Simulation summary

compound & case & functional & remark & NQCC C_Q for ²H [MHz] & η_Q \\
\hline
amorphous InGaZnO4 of low density (5.24 g/cm³) & H atom (of a hydroxyl; nearest O at 0.982 and 2.01 Å; its O has Ga at 1.86 Å (which has 4 O), Zn at 1.92 Å (4 O)) at interstitial H (charge +1; as a hydroxyl; nearest metals Ga at 2.4 Å, Zn at 2.4 Å, In at 3.1 Å, Ga at 3.3 Å and Ga at 3.3 Å) & LAK on r2SCAN geometries & such values missed their lab check, which had only other elements; a learned potential made the glass & 0.243 & 0.10 \\
a-InGaZnO (In:Ga:Zn = 3:1:2) & H atom (of a hydroxyl; nearest O at 0.977 and 3.05 Å; its O has Ga at 1.89 Å (which has 4 O), In at 2.13 Å (5 O)) at interstitial H (charge -1; as a hydroxyl; nearest metals Ga at 2.4 Å, In at 2.6 Å, In at 2.7 Å, Zn at 3.3 Å and In at 3.6 Å) & DFT-r2SCAN & such values missed their lab check, which had only other elements; a learned potential made the glass; it may ionize in a larger cell; metals trap two of the electrons, and in HSE06 such forms are almost never as stable as charge +1 & 0.267 & 0.10 \\
amorphous Ga-Zn oxide (Ga:Zn = 1:1) & H atom (of a hydroxyl; nearest O at 0.997 and 1.69 Å; its O has Ga at 1.83 Å (which has 4 O), Zn at 2.03 Å (4 O)) at interstitial H (charge -1; as a hydroxyl; nearest metals Zn at 2.3 Å, Ga at 2.3 Å, Ga at 2.5 Å, Ga at 3.2 Å and Zn at 3.3 Å) & DFT-r2SCAN & such values missed their lab check, which had only other elements; a learned potential made the glass; it may ionize in a larger cell; metals trap two of the electrons, and in HSE06 such forms are almost never as stable as charge +1; includes a lasting rearrangement of the glass & 0.199 & 0.17 \\
a-InZnO (In:Zn = 1:3) & H atom (neighbours Zn at 1.64 Å (which has 3 O), Zn at 1.68 Å (2 O), Zn at 2.14 Å (4 O); nearest O at 2.50 and 2.55 Å) at an O vacancy holding one H (charge -1; as H on metal; the missing O was bonded to 1 In and 3 Zn; nearest metals Zn at 1.5 Å, Zn at 1.8 Å, In at 2.0 Å, Zn at 2.5 Å and Zn at 3.1 Å) & HSE06 on r2SCAN geometries & such values missed their lab check, which had only other elements; a learned potential made the glass; it may ionize in a larger cell; metals trap two of the electrons, and in HSE06 such forms are almost never as stable as charge +1 & 0.059 & 0.81 \\
amorphous In2O3 & H atom (of a hydroxyl; nearest O at 0.993 and 1.74 Å; its O has In at 2.27 Å (which has 4 O), In at 2.32 Å (5 O), In at 2.34 Å (5 O)) at interstitial H (charge -1; as a hydroxyl; nearest metals In at 2.6 Å, In at 2.7 Å, In at 2.8 Å, In at 2.8 Å and In at 3.1 Å) & LAK on r2SCAN geometries & such values missed their lab check, which had only other elements; a learned potential made the glass; it may ionize in a larger cell; metals trap two of the electrons, and in HSE06 such forms are almost never as stable as charge +1; includes a lasting rearrangement of the glass & 0.210 & 0.04 \\
a-InGaZnO (In:Ga:Zn = 2:1:1) & H atom (of a hydroxyl; nearest O at 1.012 and 1.56 Å; its O has Ga at 1.89 Å (which has 4 O), Zn at 2.17 Å (5 O), In at 2.19 Å (5 O)) at interstitial H (charge +1; as a hydroxyl; nearest metals Ga at 2.5 Å, In at 2.6 Å, In at 2.6 Å, Zn at 2.8 Å and In at 2.9 Å) & DFT-r2SCAN & such values missed their lab check, which had only other elements; a learned potential made the glass & 0.161 & 0.05 \\
a-InGaZnO (In:Ga:Zn = 2:2:1) & H atom (neighbours In at 1.89 Å (which has 5 O), In at 2.04 Å (5 O), In at 2.22 Å (5 O); nearest O at 2.53 and 2.60 Å) at interstitial H (charge -1; as H on metal; nearest metals In at 1.9 Å, In at 2.0 Å, In at 2.2 Å, Zn at 2.9 Å and Ga at 3.2 Å) & HSE06 on r2SCAN geometries & such values missed their lab check, which had only other elements; a learned potential made the glass; usually not the lowest form at this charge & 0.032 & 0.76 \\
Ga2O3 (amorphous) & H atom (of a hydroxyl; nearest O at 0.978 and 1.80 Å; its O has Ga at 1.85 Å (which has 4 O), Ga at 2.10 Å (5 O)) at interstitial H (charge -1; as a hydroxyl; nearest metals Ga at 2.4 Å, Ga at 2.6 Å, Ga at 2.7 Å, Ga at 2.8 Å and Ga at 2.9 Å) & DFT-r2SCAN & such values missed their lab check, which had only other elements; a learned potential made the glass; metals trap two of the electrons, and in HSE06 such forms are almost never as stable as charge +1; includes a lasting rearrangement of the glass & 0.246 & 0.05 \\